Simulation summary

Compound, Space group, System, Functional, Remark, Result
Ba3Ni2O6, I4/mmm, -, PBEsol+SOC, -, "density of states within about 0.4 eV of the Fermi level 0.678 states/eV per atom; largest spin moment on one atom 0.599 μB; largest orbital moment on one atom, in size 0.044 μB"
ZnPd2Mg, I4/mmm, -, HSE06, -, density of states within about 0.4 eV of the Fermi level 0.214 states/eV per atom
In4N3P, P3m1, "neutral missing In atom (site 2 of 4), 32-atom cell", SG4, -, density of states within about 0.4 eV of the Fermi level 0.248 states/eV per atom
Ru2InSn, P4/mmm, "neutral In vacancy, 32-atom cell", HSE06, doubtful, density of states within about 0.4 eV of the Fermi level 0.409 states/eV per atom